Simulation summary

Crystal  Symmetry  Theory  Result
Rh3Fe2Y2B4  Fmmm  DFT-r2SCAN  mean Y Bader volume 14.8 Å³; mean Fe Bader volume 12.3 Å³; mean Rh Bader volume 17.7 Å³; mean B Bader volume 9.5 Å³
C4H12N10O8  P-1  r²SCAN+rVV10  mean C Bader volume 6.4 Å³; mean H Bader volume 2.3 Å³; mean O Bader volume 16.5 Å³; mean N Bader volume 11.9 Å³
HfLi8O6  R-3  DFT-r2SCAN  mean Li Bader volume 2.9 Å³; mean Hf Bader volume 9.9 Å³; mean O Bader volume 16.4 Å³
AlCoCe  C2/m  DFT-r2SCAN  mean Ce Bader volume 20.9 Å³; mean Co Bader volume 19.1 Å³; mean Al Bader volume 15.3 Å³
CsYInSe3  P21/m  r²SCAN+rVV10  mean Cs Bader volume 38.1 Å³; mean Y Bader volume 15.1 Å³; mean In Bader volume 23.7 Å³; mean Se Bader volume 38.7 Å³
AcMgPtZn2  Imm2  DFT-r2SCAN  mean Ac Bader volume 25.6 Å³; mean Mg Bader volume 7.1 Å³; mean Pt Bader volume 30.7 Å³; mean Zn Bader volume 22.2 Å³
TiO2-II  Pbcn  DFT-r2SCAN  mean Ti Bader volume 6.9 Å³; mean O Bader volume 11.9 Å³
Y2Pd3CuSi4  P-4m2  DFT-r2SCAN  mean Y Bader volume 15.2 Å³; mean Pd Bader volume 20.8 Å³; mean Cu Bader volume 14.3 Å³; mean Si Bader volume 15.2 Å³